First-principles data

At the DFT-r2SCAN level, HfNbMn (space group Imma, no. 74) shows a plasma frequency of 2.10 eV, a rms Fermi velocity of 2.35 ×10⁵ m/s, a resistivity times mean free path of 29.2 ×10⁻¹⁶ Ω m², a lowest plasma frequency of 1.82 eV, a highest plasma frequency of 2.23 eV and a resistivity times mean free path along best axis of 25.8 ×10⁻¹⁶ Ω m².
According to DFT-r2SCAN, AgAu3Zn (space group P-1, no. 2) has a plasma frequency of 7.26 eV, a rms Fermi velocity of 11.7 ×10⁵ m/s, a resistivity times mean free path of 11.3 ×10⁻¹⁶ Ω m², a lowest plasma frequency of 6.83 eV, a highest plasma frequency of 7.61 eV and a resistivity times mean free path along best axis of 9.88 ×10⁻¹⁶ Ω m².
At the DFT-r2SCAN level, CrFe6Al5 (space group Cmmm) shows a plasma frequency of 2.39 eV, a rms Fermi velocity of 2.26 ×10⁵ m/s, a resistivity times mean free path of 20.7 ×10⁻¹⁶ Ω m², a lowest plasma frequency of 1.19 eV, a highest plasma frequency of 3.13 eV and a resistivity times mean free path along best axis of 13.0 ×10⁻¹⁶ Ω m².
According to DFT-r2SCAN, Pd7InBi2 (space group I4/mmm, no. 139) has a plasma frequency of 4.30 eV, a rms Fermi velocity of 7.05 ×10⁵ m/s, a resistivity times mean free path of 20.4 ×10⁻¹⁶ Ω m², a lowest plasma frequency of 3.85 eV, a highest plasma frequency of 5.07 eV and a resistivity times mean free path along best axis of 15.5 ×10⁻¹⁶ Ω m².
At the DFT-r2SCAN level, SrNiGe2 (space group R-3m, no. 166) shows a plasma frequency of 4.56 eV, a rms Fermi velocity of 7.24 ×10⁵ m/s, a resistivity times mean free path of 17.5 ×10⁻¹⁶ Ω m², a lowest plasma frequency of 3.31 eV, a highest plasma frequency of 5.07 eV and a resistivity times mean free path along best axis of 14.4 ×10⁻¹⁶ Ω m².
According to DFT-r2SCAN, Cu3Ir3S8 (space group R-3m, no. 166) has a plasma frequency of 1.38 eV, a rms Fermi velocity of 1.46 ×10⁵ m/s, a resistivity times mean free path of 40.9 ×10⁻¹⁶ Ω m², a lowest plasma frequency of 1.34 eV, a highest plasma frequency of 1.46 eV and a resistivity times mean free path along best axis of 38.6 ×10⁻¹⁶ Ω m².
At the DFT-r2SCAN level, CuInTiS3 (space group Cmcm, no. 63) shows a plasma frequency of 0.31 eV, a rms Fermi velocity of 1.98 ×10⁵ m/s, a lowest plasma frequency of 0.26 eV, a highest plasma frequency of 0.38 eV and a resistivity times mean free path along best axis of 826 ×10⁻¹⁶ Ω m².
According to DFT-r2SCAN, Ag2Au3 (space group C2/m, no. 12) has a plasma frequency of 8.12 eV, a rms Fermi velocity of 13.0 ×10⁵ m/s, a resistivity times mean free path of 9.95 ×10⁻¹⁶ Ω m², a lowest plasma frequency of 7.79 eV, a highest plasma frequency of 8.43 eV and a resistivity times mean free path along best axis of 9.03 ×10⁻¹⁶ Ω m².
At the DFT-r2SCAN level, YScSe2 (space group R3m) shows a plasma frequency of 1.68 eV, a rms Fermi velocity of 3.14 ×10⁵ m/s, a resistivity times mean free path of 57.0 ×10⁻¹⁶ Ω m², a lowest plasma frequency of 1.45 eV, a highest plasma frequency of 1.78 eV and a resistivity times mean free path along best axis of 51.3 ×10⁻¹⁶ Ω m².
According to DFT-r2SCAN, Ti2CoP (space group P2_1/m, no. 11) has a plasma frequency of 3.35 eV, a rms Fermi velocity of 2.92 ×10⁵ m/s, a resistivity times mean free path of 13.5 ×10⁻¹⁶ Ω m², a lowest plasma frequency of 2.68 eV, a highest plasma frequency of 3.76 eV and a resistivity times mean free path along best axis of 10.5 ×10⁻¹⁶ Ω m².
At the DFT-r2SCAN level, Zr2Pd2In (space group P4_2/mnm, no. 136) shows a plasma frequency of 3.05 eV, a rms Fermi velocity of 3.55 ×10⁵ m/s, a resistivity times mean free path of 19.9 ×10⁻¹⁶ Ω m², a lowest plasma frequency of 2.40 eV, a highest plasma frequency of 4.06 eV and a resistivity times mean free path along best axis of 12.0 ×10⁻¹⁶ Ω m².
At the DFT-r2SCAN level, FeAlSi (space group I4mm) shows a plasma frequency of 3.17 eV, a rms Fermi velocity of 4.93 ×10⁵ m/s, a resistivity times mean free path of 28.0 ×10⁻¹⁶ Ω m², a lowest plasma frequency of 1.47 eV, a highest plasma frequency of 3.74 eV and a resistivity times mean free path along best axis of 20.7 ×10⁻¹⁶ Ω m².
According to DFT-r2SCAN, Ba3Rh2Ga4 (space group C2/m, no. 12) has a plasma frequency of 2.57 eV, a rms Fermi velocity of 3.24 ×10⁵ m/s, a resistivity times mean free path of 26.3 ×10⁻¹⁶ Ω m², a lowest plasma frequency of 1.85 eV, a highest plasma frequency of 3.06 eV and a resistivity times mean free path along best axis of 19.4 ×10⁻¹⁶ Ω m².
At the r2SCAN+rVV10 level, Ti4NbTe8 (space group C2/m, no. 12) shows a plasma frequency of 1.10 eV, a rms Fermi velocity of 1.88 ×10⁵ m/s, a resistivity times mean free path of 84.0 ×10⁻¹⁶ Ω m², a lowest plasma frequency of 0.93 eV, a highest plasma frequency of 1.32 eV and a resistivity times mean free path along best axis of 63.0 ×10⁻¹⁶ Ω m².
According to DFT-r2SCAN, CaMgCu10 (space group Pmmm) has a plasma frequency of 5.89 eV, a rms Fermi velocity of 7.86 ×10⁵ m/s, a resistivity times mean free path of 11.6 ×10⁻¹⁶ Ω m², a lowest plasma frequency of 5.18 eV, a highest plasma frequency of 7.04 eV and a resistivity times mean free path along best axis of 8.63 ×10⁻¹⁶ Ω m².
At the DFT-r2SCAN level, SrCaZn2 (space group Fm-3m, no. 225) shows a plasma frequency of 5.19 eV, a rms Fermi velocity of 6.38 ×10⁵ m/s and a resistivity times mean free path of 12.6 ×10⁻¹⁶ Ω m².
According to DFT-r2SCAN, Ti4RuCu (space group P4/mmm, no. 123) has a plasma frequency of 3.82 eV, a rms Fermi velocity of 3.76 ×10⁵ m/s, a resistivity times mean free path of 13.2 ×10⁻¹⁶ Ω m², a lowest plasma frequency of 2.48 eV, a highest plasma frequency of 4.34 eV and a resistivity times mean free path along best axis of 10.2 ×10⁻¹⁶ Ω m².
At the r2SCAN+rVV10 level, BaZrAs (space group P4/nmm) shows a plasma frequency of 1.80 eV, a rms Fermi velocity of 3.11 ×10⁵ m/s, a resistivity times mean free path of 51.5 ×10⁻¹⁶ Ω m², a lowest plasma frequency of 1.76 eV, a highest plasma frequency of 1.82 eV and a resistivity times mean free path along best axis of 47.8 ×10⁻¹⁶ Ω m².
According to DFT-r2SCAN, Hf2ZrIr (space group Cmcm, no. 63) has a plasma frequency of 3.56 eV, a rms Fermi velocity of 2.83 ×10⁵ m/s, a resistivity times mean free path of 12.1 ×10⁻¹⁶ Ω m², a lowest plasma frequency of 2.42 eV, a highest plasma frequency of 4.77 eV and a resistivity times mean free path along best axis of 7.12 ×10⁻¹⁶ Ω m².
According to DFT-r2SCAN, NiCuAuZn (space group F-43m, no. 216) has a plasma frequency of 7.30 eV, a rms Fermi velocity of 8.15 ×10⁵ m/s and a resistivity times mean free path of 7.53 ×10⁻¹⁶ Ω m².
According to DFT-r2SCAN, Sr2CrPd3As4 (space group P-4m2) has a plasma frequency of 2.57 eV, a rms Fermi velocity of 3.20 ×10⁵ m/s, a resistivity times mean free path of 26.4 ×10⁻¹⁶ Ω m², a lowest plasma frequency of 1.32 eV, a highest plasma frequency of 3.01 eV and a resistivity times mean free path along best axis of 19.3 ×10⁻¹⁶ Ω m².
At the DFT-r2SCAN level, MgZrRhIr (space group F-43m, no. 216) shows a plasma frequency of 2.61 eV, a rms Fermi velocity of 5.06 ×10⁵ m/s and a resistivity times mean free path of 39.4 ×10⁻¹⁶ Ω m².
At the r2SCAN+rVV10 level, La2PS (space group P4/mmm, no. 123) shows a plasma frequency of 4.23 eV, a rms Fermi velocity of 7.27 ×10⁵ m/s, a resistivity times mean free path of 20.1 ×10⁻¹⁶ Ω m², a lowest plasma frequency of 4.17 eV, a highest plasma frequency of 4.37 eV and a resistivity times mean free path along best axis of 19.5 ×10⁻¹⁶ Ω m².
According to DFT-r2SCAN, Y2AgSi2 (space group P4/mbm) has a plasma frequency of 3.62 eV, a rms Fermi velocity of 4.49 ×10⁵ m/s, a resistivity times mean free path of 18.2 ×10⁻¹⁶ Ω m², a lowest plasma frequency of 3.32 eV, a highest plasma frequency of 3.76 eV and a resistivity times mean free path along best axis of 17.9 ×10⁻¹⁶ Ω m².